* reaction Ru(tmm)(CO)3* + O* → Ru(tmm)(CO)2* + CO2* on Ru(0001), tmm: trimethylenemethane: rev-vdW-DF2 (remark: this method missed its lab check; only an estimate, as no saddle converged) ΔE‡ from the separately adsorbed reactants 1.52 eV
* reaction of adsorbed MoO2F2 with adsorbed AlH2 to form adsorbed AlH2F and MoO2F on Mo(110): r2SCAN+rVV10//rev-vdW-DF2 (remark: the same calculation in rev-vdW-DF2 missed its lab check; a lower path, on which other bonds change too, may exist) ΔE‡ from the separately adsorbed reactants 0.48 eV